First-principles data

amorphous In-Ga oxide (In:Ga = 1:5), Ga atom (bonded to 4 O; to 5 O without the defect; 2.24 Å from the defect) at an O vacancy holding one H (charge +1; as H on metal; the missing O was bonded to 3 Ga; nearest metals Ga at 2.0 Å, Ga at 2.1 Å, Ga at 2.2 Å, In at 3.5 Å and In at 3.7 Å)
functional: r²SCAN
remark: such values missed their lab check; a learned potential made the glass; the sign means little, as η is near 1
nuclear quadrupole coupling constant C_Q of ⁷¹Ga: 19.5 MHz
EFG asymmetry parameter η: 0.96